First-principles data

SevenNet-l3i5 (machine-learned potential) gives a neutral tin monovacancy in SnSiO4 [Cmmm, orthorhombic] (24 atoms per supercell, pure elements as reference) an energy of formation of 8.24 eV.
PW91 gives a (010)-oriented Al3P2As surface [Imm2, orthorhombic] (11.7 Å thick film) an electron affinity (EA) of 4.47 eV.